Calculated properties

gaseous W(CO)5(PH3) was studied in PBE0-D3(BJ), where its total dipole moment equals 4.00 D, its HOMO eigenvalue equals -6.71 eV, its theoretical H-L gap equals 4.93 eV, its ZPE correction to the electronic energy equals 182.4 kJ mol⁻¹, its standard-state entropy at 298 K equals 499 J/(mol K) and its harmonic wavenumber of the strongest infrared band equals 2063 cm-1.

gaseous SiEtF3 was studied in PBE0-D3(BJ), where its total dipole moment equals 2.58 D, its HOMO eigenvalue equals -9.52 eV, its theoretical H-L gap equals 9.19 eV, its ZPE correction to the electronic energy equals 197.6 kJ mol⁻¹, its standard-state entropy at 298 K equals 353 J/(mol K) and its harmonic wavenumber of the strongest infrared band equals 883 cm-1.

gaseous Hf(nBu)Cl3 was studied in PBE0-D3(BJ), where its total dipole moment equals 1.59 D, its HOMO eigenvalue equals -7.84 eV, its theoretical H-L gap equals 6.19 eV, its ZPE correction to the electronic energy equals 325.4 kJ mol⁻¹, its standard-state entropy at 298 K equals 482 J/(mol K) and its harmonic wavenumber of the strongest infrared band equals 393 cm-1.

gaseous PdO2 (name: palladium dioxide) was studied in ωB97M-V without VV10//ωB97X-D3(BJ) (remark: a ground state's spin is unsure; spin-contaminated), where its total dipole moment equals 1.04 D.

an isolated pair of neutral Mg and Zn atoms (lowest electronic state found, positive if the Zn end is positive) was studied in scalar-relativistic r²SCAN, where its dipole moment μ at an interatomic distance of 0.2 Å equals -5.89 D, its dipole moment μ at an interatomic distance of 0.25 Å equals -3.96 D, its dipole moment μ at an interatomic distance of 0.3 Å equals -3.47 D, its dipole moment μ at an interatomic distance of 0.35 Å equals -2.44 D, its dipole moment μ at an interatomic distance of 0.4 Å equals -0.17 D and its dipole moment μ at an interatomic distance of 0.45 Å equals 1.06 D.

gaseous Mo(OSiH2OSiH2OSiH2OSiH2Cl)Cl4 was studied in ωB97X-D3(BJ), where its permanent dipole moment equals 2.40 D.

Within scalar-relativistic r²SCAN, a two-atom system of uncharged Ca and Bi in free space (μ < 0 if Bi is δ−, lowest-energy electronic solution found) is found to have a dipole moment μ at an interatomic distance of 1.3 Å of -5.70 D, a dipole moment μ at an interatomic distance of 1.4 Å of -2.13 D, a dipole moment μ at an interatomic distance of 1.5 Å of -2.15 D, a dipole moment μ at an interatomic distance of 1.6 Å of -2.02 D, a dipole moment μ at an interatomic distance of 1.8 Å of -2.73 D and a dipole moment μ at an interatomic distance of 2 Å of -5.07 D.

Within scalar-relativistic r²SCAN, an isolated pair of neutral Si and Cd atoms (lowest electronic state found, positive if the Cd end is positive) is found to have a dipole moment μ at an interatomic distance of 1.8 Å of 1.69 D, a dipole moment μ at an interatomic distance of 2 Å of 2.11 D, a dipole moment μ at an interatomic distance of 2.2 Å of 2.38 D and a dipole moment μ at an interatomic distance of 2.4 Å of 2.52 D.

gaseous FSO3H (name: fluorosulfonic acid) was studied in ωB97M-V without VV10//ωB97X-D3(BJ), where its total dipole moment equals 2.92 D.

Within scalar-relativistic r²SCAN, a two-atom system of uncharged Sb and Xe in free space (μ < 0 if Xe is δ−, lowest-energy electronic solution found) is found to have a dipole moment μ at an interatomic distance of 1.4 Å of 3.46 D, a dipole moment μ at an interatomic distance of 1.5 Å of 3.62 D, a dipole moment μ at an interatomic distance of 1.6 Å of 3.74 D, a dipole moment μ at an interatomic distance of 1.8 Å of 3.86 D, a dipole moment μ at an interatomic distance of 2 Å of 3.83 D and a dipole moment μ at an interatomic distance of 2.2 Å of 3.69 D.

Within ωB97X-D3(BJ), gaseous Mo(OSi(OSiH3)3)(OH)Br2 is found to have a permanent dipole moment of 4.13 D.

Within PBE0-D3(BJ), gaseous SiCl3(NMe2) is found to have a total dipole moment of 2.54 D, a HOMO eigenvalue of -7.22 eV, a theoretical H-L gap of 6.89 eV, a ZPE correction to the electronic energy of 233.0 kJ mol⁻¹, a standard-state entropy at 298 K of 413 J/(mol K) and a harmonic wavenumber of the strongest infrared band of 584 cm-1.

Within PBE0-D3(BJ), gaseous Al(EtCp)I2 is found to have a permanent electric dipole moment of 4.36 D, an energy of the highest occupied molecular orbital (HOMO) of -6.78 eV, a theoretical H-L gap of 5.45 eV, a zero-point correction of 375.6 kJ mol⁻¹ and a S_m° (T = 298 K) of 473 J/(mol K).

Within scalar-relativistic r²SCAN, a two-atom system of uncharged Na and Ca in free space (μ < 0 if Ca is δ−, lowest-energy electronic solution found) is found to have a dipole moment μ at an interatomic distance of 0.9 Å of 2.30 D, a dipole moment μ at an interatomic distance of 1 Å of 1.95 D, a dipole moment μ at an interatomic distance of 1.1 Å of 1.75 D, a dipole moment μ at an interatomic distance of 1.2 Å of 1.63 D, a dipole moment μ at an interatomic distance of 1.3 Å of 1.54 D and a dipole moment μ at an interatomic distance of 1.4 Å of 1.87 D.

Within PBE0-D3(BJ), gaseous ScPh3 is found to have a total dipole moment of 1.45 D, a HOMO eigenvalue of -6.73 eV, a theoretical H-L gap of 5.28 eV, a ZPE correction to the electronic energy of 705.4 kJ mol⁻¹, a standard-state entropy at 298 K of 567 J/(mol K) and a harmonic wavenumber of the strongest infrared band of 713 cm-1.

a two-atom system of uncharged Cu and Ba in free space (μ < 0 if Ba is δ−, lowest-energy electronic solution found) was studied in scalar-relativistic r²SCAN, where its dipole moment μ at an interatomic distance of 0.3 Å equals -0.09 D, its dipole moment μ at an interatomic distance of 0.35 Å equals 0.18 D, its dipole moment μ at an interatomic distance of 0.4 Å equals -0.05 D, its dipole moment μ at an interatomic distance of 0.45 Å equals -0.13 D, its dipole moment μ at an interatomic distance of 0.5 Å equals -0.36 D and its dipole moment μ at an interatomic distance of 0.6 Å equals 0.88 D.